amorphous SiO2 slab bearing 4.1 OH per square nanometer of surface, band of the Hf-O stretch of OH bonded to Hf (one mode per cell) at the reacting site after the step (O)2HfCl2* + H2O → (O)2HfCl(OH)* + HCl (earlier: HfCl4 binds at O-H and loses Cl as HCl, then the grafted group loses Cl as HCl to another O-H), in-plane cell area of 1.5 nm² by rev-vdW-DF2 (remark: such values missed their lab check in r2SCAN+rVV10; one small patch, and a learned potential made the glass; the product may have lower forms; less sure, as it couples to atoms that were held) → harmonic normal-mode frequency 704 cm^-1